Task: estimate the r²SCAN ΔSCF result for F on O's site next to interstitial F in InGaZnO4 in P2/m (Ga and Zn ordered in rows, charge 0, on the O site with 2 Ga at 1.89 to 1.90 Å and 2 Zn at 1.99 to 2.34 Å, atom: Ga with 4 O at 1.89 to 2.11 Å and 2 F at 1.90 to 1.98 Å, 1.9 Å from the defect) (remark: such values missed their lab check, which had only other elements).
Answer: core-level Ga 2p binding-energy shift (relative to the perfect crystal) 0.00 eV, initial-state part of the Ga 2p shift (relative to the perfect crystal) -0.17 eV and final-state (screening) part of the Ga 2p shift (relative to the perfect crystal) 0.17 eV